Calculations on an O atom (bonded to 1 In, 1 Ga and 2 Zn; 3.29 Å from the defect) at an O vacancy holding one H (charge -1; as H on metal; the missing O was bonded to 1 In, 1 Ga and 2 Zn; nearest metals Ga at 1.2 Å, Ga at 1.7 Å, Ga at 2.8 Å, Zn at 3.0 Å and In at 3.3 Å) in a-InGaZnO₄ model prepared by cooling at 3 K/ps with DFT (r2SCAN) (remark: not checked against measurements; a learned potential made the glass; it may ionize in a larger cell; metals trap two of the electrons, and in HSE06 such forms are almost never as stable as charge +1; without the cell's charged background, about 0.2 eV higher per unit of positive charge; with the core hole its sign may differ) yield an initial-state ΔBE(O 1s) vs. the O mean in the defect-free film of 0.10 eV and an initial-state contribution to the O 1s binding energy shift, referenced to the same atom with no defect present of -0.21 eV.